VCr8 (I4/mmm, no. 139); rMS-RPBEl; mean density of states in a window of roughly ±0.2 eV centred on EF 0.549 states/eV per atom
NiAuSnSb, (11-20) slab, film thickness ~10 Å, plane indexed on the ordered lattice, Pb replacing the outermost Sn atoms; HSE06; mean density of states in a window of roughly ±0.2 eV centred on EF 0.367 states/eV per atom